First-principles data

14H-carborundum, biaxial ε<sub>∥</sub> = +1.5%, (10-10) plane by GFN1-xTB (tight binding) => energy relative to the unstrained cell 6.990 meV/atom, mean in-plane stress, positive in tension 6.507 GPa
rutile SnO2 (space group P42/mnm), -1% uniaxial strain along [001] by DFT-LDA => energy relative to the unstrained cell 1.135 meV/atom, uniaxial stress, positive in tension -3.005 GPa
HfPtS4 (space group P2/m), -3.6% biaxial strain in the (100) plane by rev-vdW-DF2 (remark: doubtful) => energy relative to the unstrained cell 25.89 meV/atom
orthorhombic magnesium silicon nitride, biaxial ε<sub>∥</sub> = +0.8%, (001) plane by PET-OMat-S (machine-learned potential) => energy relative to the unstrained cell 1.659 meV/atom, mean in-plane stress, positive in tension 3.026 GPa
ordered In<sub>0.5</sub>Ga<sub>0.5</sub>N (space group P3m1), uniaxially strained by -4.5% along [1-100] by MACE-MPA-0 (machine-learned potential) => energy relative to the unstrained cell 14.36 meV/atom, uniaxial stress, positive in tension -7.452 GPa
ZnBe<sub>3</sub>O<sub>3</sub>Se (space group Pm), uniaxially strained by -0.75% along [100] by DFT (PBE) => energy relative to the unstrained cell 0.010 meV/atom, uniaxial stress, positive in tension -0.271 GPa
BiLi<sub>2</sub>SbO<sub>6</sub> (space group R3), +1.6% (0001) biaxial strain, out-of-plane dimension fixed by PET-OMAD-S (machine-learned potential) => energy relative to the unstrained cell 4.964 meV/atom, mean in-plane stress, positive in tension 4.113 GPa
Hf2Ti3N5 (space group C2/m), -0.8% biaxial strain in the (001) plane by SevenNet-0 (machine-learned potential) => energy relative to the unstrained cell 1.861 meV/atom, mean in-plane stress, positive in tension -3.489 GPa
A15 V3As (space group Pm-3n), +1.5% biaxial strain in the (110) plane, other dimensions held by DFT (PBE) => energy relative to the unstrained cell 7.941 meV/atom, mean in-plane stress, positive in tension 6.272 GPa
Al<sub>2</sub>Cs<sub>2</sub>SO<sub>3</sub> (space group R-3m), +1.5% (0001) biaxial strain, out-of-plane dimension fixed by DFT (PBE) => energy relative to the unstrained cell 5.700 meV/atom, mean in-plane stress, positive in tension 2.970 GPa
Al2PSb (space group R3m), +0.5% biaxial strain in the (0001) plane by DFT-LDA => energy relative to the unstrained cell 0.569 meV/atom, mean in-plane stress, positive in tension 0.743 GPa
Cu<sub>2</sub>NiCo<sub>2</sub> (space group R3m), biaxial ε<sub>∥</sub> = -1%, (0001) plane by MACE-MPA-0 (machine-learned potential) => energy relative to the unstrained cell 2.702 meV/atom, mean in-plane stress, positive in tension -3.916 GPa
Ga<sub>3</sub>P<sub>2</sub>As (space group P3m1), biaxial ε<sub>∥</sub> = -0.8%, (0001) plane by CHGNet 0.3.0+D3(BJ) (machine-learned potential) => energy relative to the unstrained cell 0.829 meV/atom, mean in-plane stress, positive in tension -0.784 GPa
Zn<sub>2</sub>Cd<sub>5</sub>SSe<sub>6</sub> (space group R3m), biaxial ε<sub>∥</sub> = +3%, (10-10) plane by MACE-MPA-0 (machine-learned potential) => energy relative to the unstrained cell 10.63 meV/atom, mean in-plane stress, positive in tension 2.044 GPa
wurtzite magnesia, biaxial ε<sub>∥</sub> = +1%, (10-10) plane by DFT (PBE) => energy relative to the unstrained cell 1.165 meV/atom, mean in-plane stress, positive in tension 1.623 GPa
AlSb (space group F-43m), +1% biaxial strain in the (001) plane by PET-MAD-S 1.6 (machine-learned potential) => energy relative to the unstrained cell 1.357 meV/atom, mean in-plane stress, positive in tension 0.716 GPa
Pd<sub>3</sub>CoGeSi<sub>3</sub> (space group Pm), biaxial ε<sub>∥</sub> = +1%, (001) plane by PET-MAD-S 1.6 (machine-learned potential) => energy relative to the unstrained cell 1.994 meV/atom, mean in-plane stress, positive in tension 2.223 GPa
ordered Sn<sub>0.5</sub>Ge<sub>2.5</sub>N<sub>4</sub> (space group Pm), biaxial ε<sub>∥</sub> = -1.2%, (001) plane by DFT (PBEsol) => energy relative to the unstrained cell 3.330 meV/atom, mean in-plane stress, positive in tension -3.280 GPa
Nb2CO (space group R-3m), -1% uniaxial strain along [1-100] by SevenNet-l3i5 (machine-learned potential) => energy relative to the unstrained cell 0.589 meV/atom, uniaxial stress, positive in tension -1.895 GPa
ordered NaCl<sub>0.75</sub>Br<sub>0.25</sub> (space group I4/mmm), biaxial ε<sub>∥</sub> = +0.75%, (100) plane by MACE-MPA-0+D3(BJ) (machine-learned potential) => energy relative to the unstrained cell 0.463 meV/atom, mean in-plane stress, positive in tension 0.422 GPa
Na<sub>5</sub>In<sub>3</sub>O<sub>4</sub> (space group Pmm2), uniaxially strained by +1% along [010] by revPBE => energy relative to the unstrained cell 0.192 meV/atom, uniaxial stress, positive in tension 0.341 GPa
ordered W<sub>0.5</sub>Mo<sub>0.5</sub>S<sub>2</sub> (space group R3m), uniaxially strained by +1% along [11-20] by SevenNet-l3i5+D3(BJ) (machine-learned potential) => energy relative to the unstrained cell 0.790 meV/atom, uniaxial stress, positive in tension 1.524 GPa
In<sub>6</sub>TeS<sub>5</sub>, two-dimensional structure, uniaxial Δa/a<sub>0</sub> = -0.75%, with a the shortest lattice vector by DFT (PBEsol) => energy relative to the unstrained cell 0.482 meV/atom, uniaxial stress, positive in tension -0.409 N/m
rock-salt sodium hydride, biaxial ε<sub>∥</sub> = -2.25%, (001) plane by PET-OMAD-S (machine-learned potential) => energy relative to the unstrained cell 2.313 meV/atom, mean in-plane stress, positive in tension -1.248 GPa
lead disulfide (space group I4/mcm), biaxial ε<sub>∥</sub> = -1%, (100) plane by DFT (PBEsol) => energy relative to the unstrained cell 0.932 meV/atom, mean in-plane stress, positive in tension -0.652 GPa
Mg<sub>3</sub>SeTe<sub>2</sub> (space group Imm2), biaxial ε<sub>∥</sub> = +2.25%, (010) plane by LAK => energy relative to the unstrained cell 7.175 meV/atom, mean in-plane stress, positive in tension 1.621 GPa
ordered Si<sub>0.5</sub>Ge<sub>0.5</sub> (space group P3m1), uniaxially strained by -0.5% along [1-100] by Tersoff (force field) => energy relative to the unstrained cell 0.243 meV/atom, uniaxial stress, positive in tension -0.727 GPa
SnInNi<sub>2</sub> (space group Fm-3m), biaxial ε<sub>∥</sub> = +1%, (001) plane by PET-OMat-S (machine-learned potential) => energy relative to the unstrained cell 0.939 meV/atom, mean in-plane stress, positive in tension 0.947 GPa
Zn<sub>2</sub>Pb<sub>4</sub>SeTe<sub>5</sub> (space group Pm), biaxial ε<sub>∥</sub> = -1.6%, (010) plane by PET-MAD-S 1.6 (machine-learned potential) => energy relative to the unstrained cell 2.875 meV/atom, mean in-plane stress, positive in tension -0.858 GPa
HfZrGe4Si2O16 (space group C2/m), -2.25% biaxial strain in the (001) plane, other dimensions held by DFT (PBE) (remark: doubtful: it includes the strain energy of another functional's geometry) => energy relative to the unstrained cell 41.73 meV/atom
calcite CaCO3 (space group R-3c), +0.75% shear strain between [1-100] and [0001] by MACE-MPA-0 (machine-learned potential) => energy relative to the unstrained cell 0.073 meV/atom, shear stress 0.242 GPa
HfZr2TiO8 (space group Cm), -0.75% biaxial strain in the (010) plane by DFT (PBEsol) => energy relative to the unstrained cell 1.729 meV/atom, mean in-plane stress, positive in tension -2.566 GPa